Formula, Space group, System, Method, Remark, Result
"Be and Ge co-doped wurtzite GaN (16.7% and 16.7% of cation sites, respectively)", -, "zero stress, single Ga32Be8Ge8N48 SQS, homogeneous polarization switching via the nonpolar h-BN-like phase", r²SCAN+rVV10, -, average anion displacement relative to the cations 1.252 angstrom; effective charge of an anion over its travel -2.97 e
reaction Ru(C2H5)Cp(CO)2* → Ru(C2H5)(CO)2* + (Cp)* on Ru(10-15) precovered with 8.9 O per nm², -, A = 1.69 nm², RPBE//rev-vdW-DF2, "the layer has a lower arrangement that the search missed; the layer rearranges into a higher form than its reference, and a lower one may exist; the search may have missed a lower arrangement of the layer; DFT didn't follow the whole path; it binds differently on the clean surface; the clean surface's value is doubtful", "ΔΔE_TS (covered − clean, each vs. gas phase) 2.99 eV"
ordered Hf0.5Zr0.5O2, Pc, "Al–Ga complex (Al_Zr–Ga_Hf), polar orthorhombic phase, Hf and Zr in alternate (001) planes, charge -2, atom: Al with 6 O at 1.87 to 2.09 Å, part of the defect", HSE06 ΔSCF on r²SCAN geometries, "such values missed their lab check, which had only other elements", ΔE_B(Al 2p) relative to Al_Hf (q = -1) -0.24 eV
CeO2 (ceria), Fm-3m, "fluorite structure, (001)[100] shear, other stress components relaxed", r2SCAN, not checked against measurements; in r2SCAN an instability sets in before the peak, engineering shear strain γ_m corresponding to the stress maximum 42 %
reaction Ni(tmeda)Cl2* → NiCl2* + tmeda* on Ni/Si-terminated NiSi(111) precovered with 2.6 H per nm², -, "1.54 nm² cell, tmeda: tetramethylethylenediamine", harmonic transition-state theory on rev-vdW-DF2, "this method missed its lab check on clean surfaces' barriers; the path may rise further; any barrier to entering the layer is left out; only an estimate, as no saddle converged; may be too fast, as any rise to the separated fragments isn't counted", "log10 of the reactive sticking coefficient at 300 °C, neglecting site blocking by the layer 0.0"
V2N (divanadium nitride), P-31m, diffusion of interstitial Sn, r2SCAN, -, tin Bader net charge in the minimum-energy state -0.89 e; Sn magnetic moment in the lowest-energy configuration 0 μ_B; relaxation volume Ω_rel of the lowest-energy state 24.5 Å3; shortest Sn–V interatomic distance in the most stable configuration 2.38 angstrom
amorphous oxide of In and Ga in the atomic ratio 1:5, -, "O atom (bonded to 2 In and 2 Ga; 2.77 Å from the defect) at interstitial H (charge -1; as H on metal; nearest metals Ga at 1.6 Å, Ga at 2.1 Å, In at 2.9 Å, Ga at 3.0 Å and Ga at 3.0 Å)", r2SCAN, "not checked against measurements; a learned potential made the glass; usually not the lowest form at this charge; without the cell's charged background, about 0.2 eV higher per unit of positive charge; with the core hole its sign may differ", "initial-state O 1s core-level binding energy shift relative to the O average in the defect-free film -0.33 eV; O 1s binding energy shift without final-state effects, relative to the same atom in the absence of the defect -0.04 eV"
polar Pca2₁ ZrO2 with cation-site fractions of 3.12% La and 3.12% V, -, "fully relaxed Zr30LaVO64 supercell, one special quasi-random structure", r²SCAN+rVV10, -, effective coordination number of lanthanum 6.8; average bond length of La 2.370 angstrom; effective coordination number of zirconium 6.5; average bond length of Zr 2.141 angstrom; effective coordination number of vanadium 4.7; average bond length of V 1.843 angstrom
"initially bare Al(111), then modified (added O: 14.5 per nm²)", -, "recoil ejection of O from the surface, kick along the outward normal to the O atom, which has 3 O-Al bonds to the surface and is outermost, 0.83 nm² cell at 0 K", r²SCAN molecular dynamics, this method missed its lab check on differences between elements' cohesive energies, recoil energy threshold 10.9 eV; threshold recoil energy as a multiple of the removal energy without relaxation 1.26
α-quartz silica, -, "S–vacancy complex (S_O–V_Si), global-minimum configuration found for each charge state", r2SCAN, not checked against measurements, "lowest eigenvalue of the elastic dipole tensor in charge state +2, with the Fermi level at the VBM (positive for lattice expansion) -4.5 eV; elastic dipole P_mid (intermediate eigenvalue, positive for outward expansion of the crystal), charge +2, E_F = VBM -1.0 eV; largest principal value of the elastic dipole tensor in charge state +2 with the Fermi level at the VBM (positive for lattice expansion) 3.5 eV"
reaction Rh(EtCp)(cod)* → Rh(cyclo[CH2CH2CHCHCH2CHCHCH])(EtCp)* + H* on Rh(211), -, "cod: 1,5-cyclooctadiene", harmonic transition-state theory on r²SCAN+rVV10//rev-vdW-DF2, the same calculation in rev-vdW-DF2 missed its lab check on barriers; the slab's lower magnetic state isn't used, base-10 logarithm of the reactive sticking coefficient at 300 °C 0.0
hydroxylated hexagonal La2O3(0001) with 10.0 × 10¹⁴ OH per cm², -, "band of the Hf-O stretch of O bonded to Hf and three La (mixed with the La-O stretch of O bonded to Hf and three La; one mode per cell) at the reacting site after the step O-H* + HfCl4 → O-HfCl3* + HCl, simulation cell of 1.2 nm²", PBEsol, "not checked against measurements; one of several forms of this termination; the product may have lower forms; rough, from few k-points", in-plane infrared intensity I_x + I_y per cell 72 km/mol